Simulation summary

[r2SCAN meta-GGA] Os₂La₅O₁₂ [C2/m, #12] (remark: the crystal is unstable): exothermicity of the reaction with Mg(s) = 6.26 eV per Mg atom
[r2SCAN meta-GGA] ZrB [R3̄m, #166] (remark: the crystal is unstable): exothermicity of the reaction with Mg(s) = 0.19 eV per Mg atom